Calculated properties

Compound; System; Theory; Remark; Ga 2p core-level binding energy shift relative to the Ga average in the defect-free film [eV]
a-InGaZnO₄ at a low density of 5.24 g/cm³; "Ga atom (neighbours O at 1.83, 1.85 and 1.93 Å; H at 1.57 Å; nearest metal Ga at 2.99 Å; 1.57 Å from the defect) at an O vacancy holding two H (charge 0; as two H on metals; the missing O was bonded to 2 Ga and 1 Zn; nearest metals Zn at 1.7 Å, Ga at 2.0 Å, Ga at 2.7 Å, Zn at 2.8 Å and Zn at 3.5 Å)"; LAK ΔSCF on r2SCAN geometries; "not checked against measurements; a learned potential made the glass; includes a lasting rearrangement of the glass"; 0.22